BaGa₂As₂ (space group No. 10), temperature: 600
functional: scattering in proportion to the density of states in r2SCAN with spin-orbit coupling
Seebeck coefficient α (no doping, 600 K, 1/τ ∝ DOS): -16 μV/K